DFT results

According to ωB97M-V/SMD//B3LYP-D4 with no outer waters, aqueous [Sn(C2H3O2)(OH)(H2O)] (distorted trigonal pyramidal, singlet, ligand bound by 1 carboxyl O; ligand, in any protonation state: acetate) has a net atomic charge of tin from intrinsic atomic orbitals of 1.15 e, an IAO charge on the acetate ligand of -0.61 e, a net charge of the coordinated OH group in the intrinsic atomic orbital basis of -0.61 e, an aqua ligand charge (IAO) of 0.07 e and a charge of the most positive hydrogen atom in the intrinsic atomic orbital basis of 0.426 e.

At the ωB97M-V/SMD//B3LYP-D4 with no outer waters level, aqueous [Sn(C10H12N2O8)]²⁻ (roughly trigonal prismatic, singlet, ligand bound by 2 amine N and 4 carboxyl O; ligand, in any protonation state: ethylenediaminetetraacetate) shows a net atomic charge of tin from intrinsic atomic orbitals of 0.98 e and an intrinsic atomic orbital charge on the ethylenediaminetetraacetate ligand of -2.97 e.

According to ωB97M-V/SMD//B3LYP-D4 with no outer waters, [Sn(C₃H₄N₂)₂(H₂O)₃]²⁺(aq) (roughly square pyramidal, singlet, ligand bound by 2 ring N, protonated at ring N ×2; ligand, in any protonation state: pyrazole) has a net atomic charge of tin from intrinsic atomic orbitals of 1.13 e, a mean intrinsic atomic orbital charge per pyrazole ligand of 0.24 e, an average IAO charge per water ligand of 0.13 e and a charge of the most positive hydrogen atom in the intrinsic atomic orbital basis of 0.441 e.